DFT results

r2SCAN meta-GGA predicts that Hg on Ga's site in zinc-blende GaAs (F-43m) (charge -1) has a Bader charge of As (mean over 4 atoms 2.6 Å from the defect's centre) of -0.57 e and a Bader charge of Ga (mean over 12 atoms 4.0 Å from the defect's centre) of 0.67 e.